Computed values

| Compound | Space group | Functional | Result |
|---|---|---|---|
| Ca2Ni3O8 | C2/m | r2SCAN+U | single-axis rms displacement u_rms (Ca, 298 K) 0.074 angstrom; single-axis rms displacement u_rms (Ni, 298 K) 0.058 angstrom; single-axis rms displacement u_rms (O, 298 K) 0.075 angstrom |
| B2 ScRu | Pm-3m | DFT (r2SCAN) | single-axis rms displacement u_rms (Sc, 298 K) 0.076 angstrom; single-axis rms displacement u_rms (Ru, 298 K) 0.072 angstrom |